Computed values

crystal & space group & case & theory & result \\
\hline
ordered ZrS$_{1.5}$Se$_{0.5}$ & Pmn2$_1$ & - & r2SCAN meta-GGA & hole mass (harmonic mean over directions) 0.363 m_e \\
Hf$_2$Ti$_2$SnS$_{10}$ & - & chlorine substitutional on sulfur (next to 1 Sn and 2 Ti) in a sheet, 1 of 30 replaced & DFT (PBEsol) & substitution energy -1.11 eV \\
Y$_3$SnC & R$\bar{3}$m & oxygen substitutional on carbon, 1 of 7 replaced & SevenNet-0 (machine-learned potential) & substitution energy -4.45 eV \\
HfTiMnRh(110) slab & P4mm & 4.4 Å slab & DFT (PBEsol) & calculated band gap 0.00 eV \\
YNiSiN(100) slab & P4/nmm & 5.4 Å slab & r2SCAN meta-GGA & surface energy 1.86 J/m2 \\
TaNb$_{11}$(001) slab & Immm & 9.8 Å slab & HSE06 hybrid DFT & calculated band gap 0.00 eV \\
V$_2$Ti$_2$O$_7$(010) slab & C2/m & 4.3 Å slab & r2SCAN meta-GGA & magnetic moment 0.36 μB/atom \\
InGaNAs(110) slab & Pmc2$_1$ & 9.9 Å slab & HSE06 hybrid DFT & calculated smallest direct gap 1.430 eV \\
InGa$_5$P$_2$As$_4$ & Pmm2 & neutral gallium vacancy (site 4 of 5), vs. pure elements, 24 atoms/cell & DFT (PBEsol) & formation energy 3.10 eV \\
V$_4$W(10$\bar{1}$1) slab & R$\bar{3}$m & 10.6 Å slab & LDA (VWN) & density of states within about 0.2 eV of the Fermi level 1.312 states/eV per atom \\
MgPd2Sb & Fm-3m & Bi substituting for Sb, 1 in 8 & r²SCAN+rVV10+SOC & substitution energy 0.68 eV \\
Y$_4$ScAg$_5$ & P4/mmm & - & HSE06 hybrid DFT & calculated band gap 0.00 eV \\